We ran PBE+D3(BJ) on NbPtS4 (space group P2/m) and found that its E_form is -0.65 eV/atom.